DFT results

With r2SCAN+rVV10, we obtain for Ga3Al2SbAs4 (Cm) a CBM effective mass of 0.20 mₑ.
With TASK, we obtain for NaAg(NO3)2 (R-3) a calculated band gap E_g of 2.79 eV.
With hybrid DFT (HSE06), we obtain for TlSr2AsTe4 (Cm) a calculated band gap E_g of 1.29 eV.
Calculations on Os3Be (P6_3/mmc) with DFT (r2SCAN) yield a crystal density of 18.52 g/cc, an energy above the convex hull of competing phases of 396 meV/atom, an energy of cohesion of 6.78 eV atom⁻¹ and an electronic density of states at the Fermi level N(E_F) of 0.52 per eV per atom.
With r2SCAN+rVV10, we obtain for Ca2AgPCl2 (P6_3/mmc) a magnetization M of 0.00 μB per atom.
Calculations on K3LuSi2O6(OH)2 (P-1) with DFT (r2SCAN) yield a magnetization M of 0.00 μB per atom.
With DFT (PBEsol), we obtain for BaSi6 (Cmcm) a mean linear thermal expansion coefficient at 300 K (full QHA, PBEsol) of 10.4 ppm/K and a degree of compensation of positive thermal expansion by NTE modes at T = 300 K, calculated with PBEsol of 0.0 %.
Calculations on AcOsN2 (P4/mmm) with phonons alone in PBEsol, at 300 K yield an electron mean free path λ (300 K) of 16.5 nm.
With DFT (r2SCAN), we obtain for Na2TeO3 (Cc) a calculated band gap E_g of 3.10 eV.
Calculations on ScAgZnAsP (P3m1) with DFT (PBE) yield a low-frequency dielectric constant of 42.3.
With a learned potential, quasi-harmonic to first order, on a structure that the potential relaxed and DFT didn't, we obtain for ordered Zr0.5Ti0.5Ge (Cmcm) an axial thermal expansivity (1/c)(dc/dT) at 300 K from an ML potential of 12.1 ppm/K.
With hybrid DFT (HSE06), we obtain for KAgMgTe2 (P2/m) a calculated band gap E_g of 2.32 eV.
Calculations on Ta2AlC (P-3m1) with DFT (r2SCAN) yield a volume per atom of 14.5 Å³/atom.
Calculations on Zn2Mo3O8 (R3m) (temperature: 300) with Boltzmann equation in PET-MAD, on a structure that the potential relaxed and DFT didn't yield a Tr(κ_L)/3 at 300 K (BTE, ML interatomic potential) of 13.21 W/(m·K), a phonon thermal conductivity in the direction of highest conductivity at 300 K from Boltzmann transport calculations with an ML potential of 16.60 W/(m·K), a phonon thermal conductivity κ_ph in the direction where it is lowest, from the Boltzmann equation with an ML potential at 300 K of 6.42 W/(m·K), a max-to-min anisotropy ratio of the phonon thermal conductivity at 300 K from BTE calculations with a machine-learned force field of 2.59, an average isotopically pure lattice thermal conductivity at 300 K (BTE, machine-learning potential) of 13.54 W/(m·K) and a mode-averaged relative phonon linewidth ⟨Γ/ω⟩ (MLFF + BTE, 300 K) of 1.1 %.
With DFT (r2SCAN), we obtain for Zr2Sb (I4/mmm) a width of the hyperbolic energy window of 0.00 eV, a C* value in CIELAB colour space of 8, a L* value of 75, an a* (+ red, − green) of 2, a colour coordinate b* of 8 and a smallest principal plasma frequency ħω_p of 2.54 eV.
With PBEsol, of the electrons alone, at long wavelengths, we obtain for RbLiTiO3 (Cmcm) a n of 1.928 and a birefringence Δn of 0.235.
With DFT (r2SCAN), we obtain for MoTc (Pm-3m) a volume per atom of 15.0 Å³/atom.
Calculations on Na2LiVO4 (Pc) with hybrid DFT (HSE06) yield a calculated minimum direct energy gap of 5.71 eV.
Calculations on ordered GeTe0.75Se0.25 (R3m) with r2SCAN+rVV10 yield a m_h* along the heaviest direction of 0.22 mₑ, a splitting between the top two valence bands at the VBM of 0.29 eV, a minimum CB to CB+1 separation ΔE_min around the CBM of 0.24 eV, a minimum splitting between the top two valence bands near the VBM of 0.18 eV and a complexity factor N_v*K* for holes of 7.6.
Calculations on ordered Cd0.5Zn0.5SiAs2 (I-4) with r2SCAN+rVV10 yield a low-frequency dielectric constant of 13.2.
Calculations on CdSnAsP (I2_12_12_1) with hybrid DFT (HSE06) yield a calculated minimum direct energy gap of 0.75 eV.
With DFT (r2SCAN), we obtain for Mn2PtZn (I4/mmm) a calculated band gap E_g of 0.00 eV.
With DFT (PBEsol), we obtain for Na2AgPb (F-43m) an ω_ln of 6.7 meV, an intrinsic London penetration depth of 49 nm, a coherence length ξ of the defect-free superconductor of 5582 nm and an electron–phonon coupling constant times mean square phonon energy of 32 meV².
With hybrid DFT (HSE06), we obtain for Ba2B3S6I (R32) a calculated minimum direct energy gap of 4.06 eV, a calculated E_g^SOC of 3.85 eV, a crystal density of 2.99 g/cc and an energy above the convex hull of competing phases of 16 meV/atom.